Calculated properties

1. CaSnS2 (P4/nmm), started as Pmn21: DFT-PBEsol energy relative to the P21/m phase 0.00 meV per atom
2. monoclinic As₂Ca (C2/m, no. 12): SevenNet-0 (machine-learned potential) energy relative to the P21/m phase 25.02 meV per atom